Calculated properties

r2SCAN+rVV10 gives an F atom (bonded to Cl) of intact adsorbed ClF3 on clean MgO(100) (θ = 0.71 nm⁻²) (remark: at best metastable, as a reacted form is lower) a bond length F-Cl of 1.76 Å and a height above the adsorbate-free surface's top heavy atom of 3.9 Å.